Computed values

RhCu2Al6 (C2/m, monoclinic) (-1% uniaxial strain along [100]) was studied in DFT (PBE), where its lattice parameter along the a axis equals 8.097 Å, its b lattice parameter equals 5.975 Å, its lattice parameter c equals 6.597 Å, its density equals 4.369 g/cm³, its mean nearest-neighbour (NN) spacing equals 2.509 Å and its distance from aluminum to the closest atom in its first coordination shell equals 2.505 Å.